{"formula": "gaseous B(SiH3)", "case": "name: (silyl)boron", "xc": "ωB97M-V//ωB97X-D3(BJ)", "remark": "a structure keeps a stray imaginary mode", "ground-state multiplicity": 1}
{"formula": "gaseous MoCp2Br", "case": "name: bromobis(cyclopentadienyl)molybdenum", "xc": "ωB97M-V//ωB97X-D3(BJ)", "ground-state multiplicity": 2}
{"formula": "gaseous CrOBr⁻", "case": "anion of: bromooxochromium", "xc": "ωB97M-V//ωB97X-D3(BJ)", "ground-state multiplicity": 5}
{"formula": "gaseous Rh(iPr-amd)(CO)⁺", "case": "cation of: carbonyl(N,N'-diisopropylacetamidinato)rhodium", "xc": "ωB97M-V//ωB97X-D3(BJ)", "ground-state multiplicity": 2}
{"formula": "gaseous CoI3", "case": "name: cobalt triiodide", "xc": "ωB97M-V//ωB97X-D3(BJ)", "ground-state multiplicity": 5}
{"formula": "gaseous RhCl(CO)⁺", "case": "cation of: carbonylchlororhodium", "xc": "ωB97M-V//ωB97X-D3(BJ)", "ground-state multiplicity": 2}
{"formula": "gaseous RuH2(CO)3⁺", "case": "rearranged, cation of: tricarbonyldihydridoruthenium", "xc": "ωB97M-V//ωB97X-D3(BJ)", "ground-state multiplicity": 2}
{"formula": "gaseous RuOF3", "case": "name: trifluorooxoruthenium", "xc": "ωB97M-V//ωB97X-D3(BJ)", "ground-state multiplicity": 2}
{"formula": "gaseous Ga(mmp)", "case": "mmp: 1-methoxy-2-methyl-2-propoxo", "xc": "ωB97M-V//PBE0-D3(BJ)", "spin multiplicity of the ground state": 1}
{"formula": "gaseous PtCp(OH)", "case": "name: (cyclopentadienyl)(hydroxo)platinum", "xc": "ωB97M-V//ωB97X-D3(BJ)", "ground-state multiplicity": 1}
{"formula": "gaseous Hf(OMe)3⁻", "case": "anion of: trimethoxohafnium", "xc": "ωB97M-V//ωB97X-D3(BJ)", "ground-state multiplicity": 1}
{"formula": "gaseous GaH(AsH3)", "case": "name: (arsine)hydridogallium", "xc": "ωB97M-V//ωB97X-D3(BJ)", "ground-state multiplicity": 1}
{"formula": "gaseous VCl3(NHMe)⁺", "case": "cation of: trichloro(methylamido)vanadium", "xc": "ωB97M-V//ωB97X-D3(BJ)", "remark": "the ion is at best metastable", "ground-state multiplicity": 1}
{"formula": "gaseous TiBr3", "xc": "ωB97M-V//ωB97X-D3(BJ)", "ground-state multiplicity": 2}
{"formula": "gaseous [W(OEt)5]2", "xc": "ωB97M-V//PBE0-D3(BJ)", "remark": "a ground state's spin is unsure", "spin multiplicity of the ground state": 3}
{"formula": "gaseous Mo(PhEt)(CO)⁻", "case": "anion of: carbonyl(ethylbenzene)molybdenum", "xc": "ωB97M-V//ωB97X-D3(BJ)", "ground-state multiplicity": 2}
{"formula": "gaseous V(vinyl)Cl3⁺", "case": "rearranged, cation of: trichloro(vinyl)vanadium", "xc": "ωB97M-V//ωB97X-D3(BJ)", "ground-state multiplicity": 3}
{"formula": "gaseous In(acac)", "case": "acac: acetylacetonato", "xc": "ωB97M-V//PBE0-D3(BJ)", "spin multiplicity of the ground state": 1}
{"formula": "gaseous NBr⁺", "case": "cation of: nitrogen monobromide", "xc": "ωB97M-V//ωB97X-D3(BJ)", "ground-state multiplicity": 2}
{"formula": "gaseous LaF", "xc": "ωB97M-V//PBE0-D3(BJ)", "remark": "spin-contaminated", "spin multiplicity of the ground state": 1}
{"formula": "gaseous GaH2(PH3)⁻", "case": "anion of: dihydrido(phosphine)gallium", "xc": "ωB97M-V//ωB97X-D3(BJ)", "ground-state multiplicity": 1}
{"formula": "gaseous ReCp(CO)2(py)", "case": "py: pyridine", "xc": "ωB97M-V//PBE0-D3(BJ)", "spin multiplicity of the ground state": 1}
{"formula": "gaseous FeH2(CO)2", "case": "name: dicarbonyldihydridoiron", "xc": "ωB97M-V//ωB97X-D3(BJ)", "ground-state multiplicity": 3}
{"formula": "gaseous [NiI2]2", "xc": "ωB97M-V//PBE0-D3(BJ)", "remark": "spin-contaminated; a ground state's spin is unsure", "spin multiplicity of the ground state": 1}
{"formula": "gaseous IrCp(C2H4)2", "xc": "ωB97M-V//PBE0-D3(BJ)", "spin multiplicity of the ground state": 1}
{"formula": "gaseous MgI⁺", "case": "cation of: magnesium monoiodide", "xc": "ωB97M-V//ωB97X-D3(BJ)", "ground-state multiplicity": 1}
{"formula": "gaseous Ge(dmp)2", "case": "dmp: 3-dimethylaminopropyl", "xc": "ωB97M-V//PBE0-D3(BJ)", "spin multiplicity of the ground state": 1}
{"formula": "gaseous HfMe⁻", "case": "anion of: methylhafnium", "xc": "ωB97M-V//ωB97X-D3(BJ)", "remark": "more diffuse functions might bind the anion more; the ion is at best metastable", "ground-state multiplicity": 3}
{"formula": "gaseous TiCp2⁺", "case": "cation of: bis(cyclopentadienyl)titanium", "xc": "ωB97M-V//ωB97X-D3(BJ)", "ground-state multiplicity": 2}
{"formula": "gaseous CoOCl2", "case": "name: dichlorooxocobalt", "xc": "ωB97M-V//ωB97X-D3(BJ)", "ground-state multiplicity": 4}
{"formula": "gaseous SiCl2(SMe)⁺", "case": "cation of: dichloro(methanethiolato)silicon", "xc": "ωB97M-V//ωB97X-D3(BJ)", "ground-state multiplicity": 1}
{"formula": "gaseous VMe2", "case": "name: dimethylvanadium", "xc": "ωB97M-V//ωB97X-D3(BJ)", "ground-state multiplicity": 4}